With DFT (PBEsol), we obtain for YbPdAuIn in F-43m a volumetric mass density of 12.67 g/cm^3, a ΔE vs. competing phases of 38 meV per atom and an electronic DOS g(EF) of 0.99 per eV per atom.
With DFT (r2SCAN), we obtain for Fe2Zn in C2/m a volumetric mass density of 7.90 g/cm^3, a cohesive energy of the solid of 3.60 eV/atom and an electronic DOS g(EF) of 0.486 per eV per atom.
Calculations on Ca2MgIr2 in P4/mbm with DFT (r2SCAN) yield a volumetric mass density of 7.59 g/cm^3, a ΔE vs. competing phases of 115 meV per atom, a cohesive energy of the solid of 4.35 eV/atom and an electronic DOS g(EF) of 0.46 per eV per atom.
With DFT (r2SCAN), we obtain for Si33C31 in P-43m a volumetric mass density of 3.18 g/cm^3, a ΔE vs. competing phases of 57 meV per atom and a cohesive energy of the solid of 6.33 eV/atom.